First-principles data

formula	method	remark	result
B2 TbMg(111)/hexagonal Ti₂AlC(0001)	r2SCAN+rVV10	-	interface separation energy 2.84 J/m^2; shortest distance across the interface 2.87 angstrom; contact potential difference (CPD) -1.56 eV
Pd(001)/YF₃(001) (β-YF3 type) interface	r2SCAN+rVV10	this method failed a lab check: a work of adhesion's change between two substrates	work of interfacial separation per unit area 0.78 J/m^2; work of adhesion W_ad (at most 2γ_metal) 0.78 J/m^2; Young–Dupré contact angle 129 degrees
R-3m RbErS2(10-14) on I41/amd ScPO4(110)	r2SCAN+rVV10	-	interface separation energy 0.39 J/m^2; shortest distance across the interface 2.49 angstrom; interfacial dipole shift -0.81 eV